We ran DFT-PBEsol on Mn$_2$Nb$_2$TaSc (space group Imm2, no. 44) and found that its longest Nb–X distance (X = first-shell neighbor) is 3.000 angstrom. When BiIn$_3$Ni$_8$ (space group P-6m2, no. 187) (external pressure of 3 GPa) is calculated with DFT-PBE, the relative volume variation is -2.194 %.